At the PBEsol level, BiCl6In (R-3) shows a formation energy per atom of -1.1 eV per atom.
According to PBEsol, NbNi2Rh2W (Imm2) has a formation energy per atom of -0.1 eV per atom.
According to RPA@PBEsol, Co7Cu (Fm-3m) (remark: doubtful: it includes the strain energy of another functional's geometry) has a formation energy per atom of 0.1 eV per atom.
At the r2SCAN+rVV10 level, O9PbSn4 (C2) shows a formation energy per atom of -1.7 eV per atom.